Calculated properties

When trigonal Na2 S1 Se3 Ta2 (P3m1) is calculated with DFT-r2SCAN, the hole effective mass (harmonic mean over directions) is 0.661 m_e.
We ran DFT-r2SCAN on CdCN2 (I-42d) and found that its hole effective mass (harmonic mean over directions) is 1.699 m_e.